Calculated properties

Compound & Symmetry & Method & Remark & Heat of formation [eV/atom] \\
\hline
MgCu2I4 & I-42m & HSE06 & - & -0.78 \\
SrCaAu$_{2}$Sn$_{2}$ & P-3m1 & optB86b-vdW & doubtful: it includes the strain energy of another functional's geometry & -0.76 \\
Sr$_{4}$Au$_{6}$AlGa & Fmm2 & PET-OMAD-S (machine-learned potential) & - & -0.66 \\
Ti2ZnGe3 & Amm2 & r2SCAN+D3(BJ) & - & -0.44 \\
Sr$_{2}$Pd$_{3}$CuZn$_{4}$ & P-4m2 & BEEF-vdW & - & -0.48 \\
Ga2SiS & I-42d & PBEsol & - & -0.26 \\
Cd$_{8}$O$_{5}$SeTe$_{2}$ & Pmm2 & PBEsol & - & -0.70 \\
SrCaTe$_{4}$ & P4/nbm & MACE-MPA-0 (machine-learned potential) & - & -1.12 \\
Ta$_{4}$NbW$_{5}$ & P4/mmm & r2SCAN & - & -0.09 \\
GeGaSbSe & P3m1 & LDA & doubtful: it relaxed to a cell whose proportions differ from the given one's by over 8% & -0.20 \\
HfTiTa2Se8 & P-1 & mBEEF & doubtful: it includes the strain energy of another functional's geometry & -0.96 \\
V$_{6}$Pd$_{3}$NiAg$_{2}$ & C2/m & optPBE-vdW & - & 0.04 \\